1. PdAu2 (I4/mmm), (001) surface, 6.0 Å film: WC (remark: doubtful: it includes the strain energy of another functional's geometry) surface energy 1.46 J m-2
2. chalcopyrite ZnGeP2 (I-42d), (110) facet, 7.8 Å thick layer: PBE+D3 (remark: doubtful: it includes the strain energy of another functional's geometry) surface energy 1.00 J m-2
3. TaNiSi2 (Pmn2_1), (100) facet, 4.1 Å thick layer: MACE-MPA-0 (machine-learned potential) surface energy 1.43 J m-2
4. Cs2PtC2 (P-3m1), (11-20) facet, 5.6 Å thick layer: PBEsol surface energy 0.19 J m-2